Simulation summary

[DFT (r2SCAN)] Pb3 Se3 Sn1 Te1 (Amm2, orthorhombic), biaxially strained by -3% in the (001) plane, cell otherwise fixed: spectral reflectance at 589 nm = 57.98 %, refractive index at a wavelength of 589 nm = 5.835, optical constant k at λ = 589 nm = 2.970, refractive index at a wavelength of 193 nm = 0.941, optical constant k at λ = 193 nm = 1.504
[OFR2] Cd6 S2 Se1 Te3 (P3m1, trigonal) (remark: doubtful: it includes the strain energy of another functional's geometry): E_f = -0.56 eV atom⁻¹
[DFT (r2SCAN)] Cd1 La1 P1 Se1 (R-3m, rhombohedral): bulk modulus = 28 GPa
[DFT-PBEsol] Ag3PTe4 (P-43m): E_f = 0.11 eV atom⁻¹
[DFT (r2SCAN)] Cu7 Hg1 (Fm-3m, cubic): N(E) within ~0.2 eV of E_F = 0.297 states/eV per atom, isotropic shear modulus μ (Hill approximation) = 36.63 GPa, VRH-averaged elastic modulus E = 101.4 GPa, elastic constant C11 = 168.5 GPa, elastic constant C12 = 135.5 GPa, elastic constant C44 = 62.01 GPa
[PET-OMAD-S (machine-learned potential)] vanadium digermanide (P6_222, hexagonal): volume per atom = 14.2 Å³ per atom
[Hartree-Fock] tellurium dioxide (P4_2/mbc, tetragonal): median optical transition energy = 15.89 eV
[HSE06+BSE] F1 H5 Rb2 Sn1 (I4mm, tetragonal), uniaxial strain ∥ [100]: +1.5%: lowest direct exciton binding energy = 0.928 eV